DFT results

Formula & Symmetry & Theory & Magnetic moment [μB per atom] \\
\hline
manganese platinum iridium oxide MnPtIrO$_6$ & P-31c, No. 163 & r2SCAN+U & 0.22 \\
barium cobalt ruthenium germanide BaCoRuGe$_2$ & I-4m2, No. 119 & r2SCAN & 0.00 \\
Gd$_2$GeBr$_2$ & P-3m1, No. 164 & r2SCAN+rVV10 & 0.00 \\
Ag$_2$MnGeTe$_4$ & I-42m, No. 121 & r2SCAN+rVV10 & 0.00 \\
Li$_2$Fe$_2$O(PO$_4$)$_2$F & P1, No. 1 & r2SCAN+U & 0.00 \\
Eu$_3$WO$_6$(BO$_3$) & P6$_3$, No. 173 & r2SCAN & 1.29 \\
Nb-V compound Nb$_7$V & I4/mmm, No. 139 & r2SCAN & 0.00 \\
Ti-Ag-In compound Ti$_4$AgIn$_3$ & I4/mmm, No. 139 & r2SCAN & 0.00 \\
VFe6Rh & P4/mmm & r2SCAN & 1.86 \\
Gd$_5$Si$_3$C & P6$_3$/mcm, No. 193 & r2SCAN & 0.00 \\
Cr$_3$Fe$_3$GeAs$_2$ & P-62m, No. 189 & r2SCAN & 0.52 \\
manganese carbide Mn$_3$C$_2$ & R-3c, No. 167 & r2SCAN & 1.35 \\
TlHgUBr6 & P-31c & r2SCAN+U & 0.00 \\
LiBa3RuIrO9 & P63mc & r2SCAN & 0.00 \\
LaCr4Al8 & I4/mmm & r2SCAN & 0.00 \\
Nb-Mn-Ni compound NbMnNi$_4$ & C2/m, No. 12 & r2SCAN & 0.00 \\
sodium scandium chromium telluride Na$_3$Sc$_3$CrTe$_8$ & R-3m, No. 166 & r2SCAN+rVV10 & 0.17 \\
Cr-Ga-Al compound CrGaAl & P4$_2$/mmc, No. 131 & r2SCAN & 0.00 \\
CuCo2(AsO4)2 & P-1 & r2SCAN+U & 0.00 \\
Li$_4$Mn$_3$Sn(PO$_4$)$_4$ & Pm, No. 6 & r2SCAN+U & 0.18 \\
NaMn(AsO4)(CO3) & P21 & r2SCAN+U & 0.00 \\
potassium cerium neptunium sulfide K$_3$Ce$_3$NpS$_8$ & R-3m, No. 166 & r2SCAN+rVV10 & 0.40 \\
Y-Co-Ga compound Y$_6$Co$_2$Ga & Immm, No. 71 & r2SCAN & 0.00 \\
Ru-Rh-Pt compound RuRhPt$_4$ & P4/mmm, No. 123 & r2SCAN & 0.00 \\